Simulation summary

| Crystal | Space group | Method | L* | CIELAB red-green coordinate a* | Color parameter b* | CIE 1976 a,b chroma |
|---|---|---|---|---|---|---|
| La2Pd6AlB | R-3m | DFT (r2SCAN) | 75 | -4 | 2 | 4 |